DFT results

a-SiO2 (1.4 free OH nm⁻²), etch step (*O)2SiF2 + HF(g) → (*O)SiF3 + *OH (HF breaking the Si-O back bond, with a neighbouring group of the surface as the proton's relay; once the site has reacted with 1 HF), reacting Si: initial d(Si-F) = 1.58, 1.58 Å, d(Si-O) = 1.59, 1.60 Å, 1.60 Å bond broken, 1.45 nm² supercell by rev-vdW-DF2//r2SCAN+rVV10 (remark: not checked against measurements; one patch of a glass that a learned potential made; one site of one small amorphous model; other bonds change too; the surface is metastable, as it has a lower form) -> energy of reaction (infinitely separated reactants to product) 0.02 eV
loss of one H atom from adsorbed CH3CHCH2 to the surface, forming CH3CCH2* and H*, on Al-terminated NiAl(100) by RPBE//rev-vdW-DF2 (remark: not checked against measurements) -> energy of reaction with all species adsorbed separately 0.25 eV
reaction Al(C2H5)(acac)* → Al(acac)* + C2H5* on Al/Cu-terminated θ-CuAl2(101), acac: acetylacetonate by optB88-vdW//rev-vdW-DF2 (remark: this method puts whole depositions too far uphill) -> energy of reaction with all species adsorbed separately 0.83 eV
reaction H2* → 2 H* on Si-terminated tetragonal WSi2(112) precovered with 4.8 CH per nm², 1.24 nm² of surface per periodic cell by r2SCAN+rVV10//rev-vdW-DF2 (remark: not checked against measurements; the surface itself rearranges) -> energy of reaction with all species adsorbed separately -1.53 eV
HCOOH(ads) → COOH(ads) + H(ads) on Me-amd-precovered (2.5 nm⁻²) Ir(111), 1.61 nm² cell, Me-amd: N,N'-dimethylacetamidinate by rev-vdW-DF2 (remark: not checked against measurements) -> energy of reaction with all species adsorbed separately -0.51 eV
step HCHO* → HCO* + H* on DMPD-precovered Ru(0001) (1.3 DMPD/nm²), 1.59 nm² cell, dmpd: 2,4-dimethylpentadienyl by rev-vdW-DF2 (remark: not checked against measurements; an adsorbed state may be short-lived) -> energy of reaction with all species adsorbed separately -0.33 eV
H-terminated Ge(111) (one H per surface Ge atom), etch step (*Ge)GeF3 + F2(g) → *GeF + GeF4(g) (F2 breaking the last Ge-Ge back bond; once the site has reacted with 2 HF), computational cell spanning 1.25 nm² in the surface plane by RPBE//r2SCAN+rVV10 (remark: not checked against measurements; may include the relief of strain in an etched pit) -> reaction energy ΔEr (free reactants → free products) -5.72 eV
chlorine-assisted abstraction N2H4* + Cl* → NH2NH* + HCl* on Mo(110) precovered with 5.3 Cl per nm², 1.12 nm² of surface per periodic cell by r2SCAN+rVV10//rev-vdW-DF2 (remark: not checked against measurements; the layer rearranges into a higher form than its reference, and a lower one may exist; an adsorbed state may be short-lived) -> energy of reaction with all species adsorbed separately 1.14 eV
CH3N(CH3)CH2CH2N(a) → CH3N(CH2)CH2CH2N(a) + H(a) on CoSi2(110)-Co/Si by RPBE//rev-vdW-DF2 (remark: not checked against measurements) -> energy of reaction with all species adsorbed separately 0.35 eV
β-Si3N4(0001) with 6.0 NH2 and 6.0 NH per nm², etch step ClF3(g) → ClF2 (near the surface, with no covalent bond to it) + F (held as an anion, near the surface but with no covalent bond to it), with none of the surface's bonds parted (the first reaction of ClF3 near the Si-N back bond (to *NH) of (*N)2(*NH)SiF), 1.50 nm² cell by rev-vdW-DF2//r2SCAN+rVV10 (remark: not checked against measurements; the gas has taken charge in one state, which semilocal DFT tends to put too low) -> product energy with respect to the separated reactants -0.84 eV
reaction Zr(cyclo[CCHCHCHCH])CpCl2* → ZrCpCl2* + cyclo[CCHCHCHCH]* on Al-terminated D023-ZrAl3(110) by RPBE//rev-vdW-DF2 (remark: this method puts whole depositions too far uphill) -> energy of reaction with all species adsorbed separately -0.34 eV
Si0.5Ge0.5(100)-(2×1), with one H on each dimer atom, reaction Si-H* + SiH2(NEt2)2 → Si-SiH2(NEt2)* + HNEt2 (ligand exchange on a hydrogen-ended surface), 1.22 nm² cell by RPBE//r2SCAN+rVV10 (remark: not checked against measurements; one random arrangement of the alloy; the by-product is still bonded) -> reaction energy ΔE, separated reactants → adsorbed products (before desorption) 1.19 eV, ΔE_des of the gaseous product -0.92 eV
dissociation of adsorbed SiI3CH3 into adsorbed CH3 and SiI3 on Si-terminated hexagonal MoSi2(10-11) by optB88-vdW//rev-vdW-DF2 (remark: not checked against measurements; the surface itself rearranges; an adsorbate has partly split) -> energy of reaction with all species adsorbed separately -0.75 eV
amorphous Al3O3N network, reaction Al-N + HCl → Al-Cl + H-N of one molecule with one Al-N bond, for a representative 1.97 Å bond between the Al under attack (bound to 3 O, 2 N) and the leaving-group N (bound to 4 Al, at 88°, 98° and 124° to the bond) by r2SCAN on r2SCAN+rVV10 geometries (remark: the same calculation in r2SCAN+rVV10 missed its lab check on reaction energies; a learned potential made the glass; other bonds change too; the search is unsure in glasses with a metal; the molecule falls apart with no barrier) -> ΔrE relative to the infinitely separated molecule and glass, negative if exoergic 2.35 eV
porous carbon-doped oxide (SiCOH) with a methyl-to-silicon ratio of 2:3 (Si27C18O45H54 supercell), reaction Si-O + H2S → Si-SH + H-O of one molecule with one Si-O bond, one site selected for low final-state energy, d(Si–O) = 1.63 Å, ∠Si–O–Si = 151°, attacked Si with 3 O and 1 C neighbors, leaving O with 2 Si by r2SCAN+rVV10 (remark: this method missed its lab check on reaction energies; the glass is a bond-switching model) -> ΔrE relative to the infinitely separated molecule and glass, negative if exoergic 0.17 eV
the reaction Si3H8* → SiH3SiHSiH3* + H* on Si-terminated TaSi2(10-12) precovered with 7.9 CH3 per nm², 1.53 nm² cell by optB88-vdW//rev-vdW-DF2 (remark: not checked against measurements; the surface itself rearranges; the layer rearranges into a lower form than its reference; an adsorbed state may be short-lived; it may split as it lands; the layer rearranges into a higher form than its reference, and a lower one may exist; the layer has a lower arrangement that the search missed) -> energy of reaction with all species adsorbed separately -0.19 eV
otherwise clean GaN(10-10) containing one Sc in the nearest equivalent top site not bonded to the site, reaction CH3* + H* → CH4(g) (recombinative desorption) at two bonded surface atoms (Ga-CH3 and N-H), cell cross-section 1.32 nm² parallel to the surface by r2SCAN+rVV10 (remark: not checked against measurements) -> net reaction energy to the desorbed, separated products 1.68 eV, ΔEr to the adsorbed product state, prior to desorption 1.18 eV, ΔE_des of the gaseous product 0.51 eV
the reaction CCCHCHCO* → CHCHCC* + CO* on Rh(100) by RPBE//rev-vdW-DF2 (remark: not checked against measurements) -> energy of reaction with all species adsorbed separately -0.72 eV
MgF2(110), ligand transfer F* + SnCl4 → Cl* + SnFCl3, which hands Cl to a top Mg atom (originally bonded to 5 F), 1.58 nm² cell by HSE06-D3(BJ)//r2SCAN+rVV10 (remark: not checked against measurements; the product has a lower form) -> reaction energy ΔE = E(separated products) − E(separated reactants) 1.48 eV, energy change on desorption of the gaseous product 2.37 eV
hydroxylated wurtzite ZnO(0001), with 5.6 bridging OH per nm², reaction OH* + EtOH → OEt* + H2O (surface group's replacement), 1.08 nm² cell by r2SCAN+rVV10 (remark: not checked against measurements; the polar slab has an unscreened field) -> reaction energy ΔE, separated reactants → separated products, at the most favorable site found -0.20 eV
reaction Si2H6* + I* → SiH3SiH2* + HI* on the Si/Ti-terminated Ti5Si3(0001) surface by optB88-vdW//rev-vdW-DF2 (remark: not checked against measurements; the program warned about an electronic state) -> energy of reaction with all species adsorbed separately 2.07 eV
Zn–(Me-amd) bond cleavage in Zn(Me-amd)* on Co(0001), giving Zn* + Me-amd*, Me-amd: N,N'-dimethylacetamidinate by RPBE//rev-vdW-DF2 (remark: this method puts whole depositions too far uphill) -> energy of reaction with all species adsorbed separately -0.11 eV
reaction Ti(N(CH3)2)2Cl2* + SiCl3* → Ti(N(CH3)2)2Cl* + SiCl4* on Si-terminated C49-TiSi2(021) (axes a < c < b) by RPBE//rev-vdW-DF2 (remark: this method puts whole depositions too far uphill) -> energy of reaction with all species adsorbed separately 0.28 eV
the reaction Al(CH3CH(CH2)CH3)3Cl* → Al(CH3CH(CH2)CH3)2Cl* + CH3CH(CH2)CH3* on Al-terminated Ni2Al3(10-11) by optB88-vdW//rev-vdW-DF2 (remark: this method puts whole depositions too far uphill) -> energy of reaction with all species adsorbed separately -0.84 eV